## interstitial H in a stack of amorphous HfO2 between TiN(001) electrodes with 5.2 more O per nm², 3.2 Å inside the electrode from interface 1, 8.6×10¹³ per cm²
r2SCAN meta-GGA results
remark: one site in one model; only its sign was checked against measurements
electron barrier shift (positive for an increase in effective work function): 0.00 eV